Within r2SCAN, AlBi2S4Cl [C2/m] (under an applied pressure of 1.5 GPa) is found to have a CBM effective mass of 0.35 m_0.
Within HSE06+D3(BJ), C14H18Ag2Cl4As2 [C2/m] is found to have a density of states within about 0.4 eV of the Fermi energy of 0.041 states/eV per atom.